With r²SCAN on HSE06 geometries, we obtain for the selenium-nickel pair (Se_{Si}–Ni_{i}) in Si (charge +1, spin 1/2, about Cs symmetry, nucleus: Si with 3 Si at 2.33 to 2.35 Å and 1 Se at 2.46 Å, 4.14 Å from the atom with the most spin) (remark: probably depends on the cell's size; the isotropic part lacks core polarization) a ²⁹Si Fermi contact term of -25.9 MHz and an anisotropic ²⁹Si hyperfine constant b (A∥ = a + 2b) of -11.2 MHz. Calculations on a beryllium-for-carbon substitution in 4H-SiC (4H polytype, charge +1, spin 3/2, on the quasi-cubic site of C, about C3v symmetry, nucleus: Si with 4 C at 1.87 to 1.90 Å, 4.76 Å from the atom with the most spin, mean of 3 alike) with PBEsol on HSE06 geometries (remark: this charge is never the stable one; the isotropic part lacks core polarization) yield a ²⁹Si Fermi contact term of -4.82 MHz and an anisotropic ²⁹Si hyperfine constant b (A∥ = a + 2b) of -1.13 MHz.